When a (110)-oriented Mn1 Te1 surface (space group #225) (3.9 Å thin film) is calculated with GGA-PBEsol (remark: not the ground state), the density of electronic states g(E) within roughly 0.2 eV on either side of the Fermi level is 0.486 states/eV per atom, the near-EF spin polarization is -53.09 % and the largest single-site spin moment (m_max) is 4.075 Bohr magnetons. When a 2D sheet of Se6 Ta1 Ti2 (space group #12) (2 ML) is calculated with optB86b-vdW, the density of electronic states g(E) within roughly 0.2 eV on either side of the Fermi level is 0.465 states/eV per atom.